cubic Li1 Na1 Se1 (F$\bar{4}$3m); PBE; density: 2.645 g/cm^3; average distance from each atom to its closest neighbor: 2.811 Å; average distance from Li to its 4 nearest neighbors: 2.811 Å; average distance from Na to its 4 nearest neighbors: 2.811 Å
trigonal Cd4 Hg2 Mg3 S12 Zn3 (P31m); PBEsol; density: 4.547 g/cm^3; average distance from each atom to its closest neighbor: 2.423 Å; cell length a: 6.939 Å; cell parameter along the c axis: 13.18 Å; average distance from Cd to its 4 nearest neighbors: 2.503 Å; average distance from Hg to its 4 nearest neighbors: 2.526 Å
monoclinic O8 Ta1 Ti1 V2 (P2/m); PBEsol; density: 6.052 g/cm^3; average distance from each atom to its closest neighbor: 1.935 Å; cell length a: 4.617 Å; length of lattice vector b: 2.954 Å; cell parameter along the c axis: 9.229 Å; cell angle beta (conventional cell): 90.48 deg
cubic C3 Hf4 N1 (Pm$\bar{3}$m); PBE; density: 12.82 g/cm^3; average distance from each atom to its closest neighbor: 2.313 Å; cell length a: 4.626 Å; average distance from N to its 6 nearest neighbors: 2.313 Å; average distance from C to its 6 nearest neighbors: 2.313 Å
triclinic O8 Si2 Ti1 Zr1 (P1); PBEsol; density: 2.449 g/cm^3; average distance from each atom to its closest neighbor: 1.707 Å; cell length a: 5.073 Å; length of lattice vector b: 5.273 Å; cell parameter along the c axis: 9.348 Å; average distance from Ti to its 4 nearest neighbors: 1.802 Å
monoclinic Ga4 In2 P1 Sb5 (Pm); PBE; density: 5.233 g/cm^3; average distance from each atom to its closest neighbor: 2.616 Å; cell length a: 7.654 Å; length of lattice vector b: 4.414 Å; cell parameter along the c axis: 10.79 Å; cell angle beta (conventional cell): 90.16 deg
orthorhombic Al2 O3 (Pbcn); PBE; density: 3.953 g/cm^3; average distance from each atom to its closest neighbor: 1.876 Å; cell length a: 7.090 Å; length of lattice vector b: 4.847 Å; cell parameter along the c axis: 4.986 Å; average distance from Al to its 6 nearest neighbors: 1.944 Å [expt.: Al2 O3 (hexagonal-rhombohedral, R-3c): density = 3.99 g/cm³ (ceramic)]
rock-salt CdS (Fm-3m); PBEsol; density: 6.077 g/cm^3; average distance from each atom to its closest neighbor: 2.703 Å; average distance from Cd to its 6 nearest neighbors: 2.703 Å [expt.: CdS (phase not stated): density = 4.82 g/cm³ (single crystal, hexagonal, class 6mm)]